Simulation summary

PBE0@PBE run on Al2PAs (space group P-4m2), on the lattice of Ga2PAs finished: calculated band gap = 2.8 eV
r²SCAN run on Rh12NbHf3 (space group #229), at a pressure of 2 GPa finished: average volume per atom = 15 A^3/atom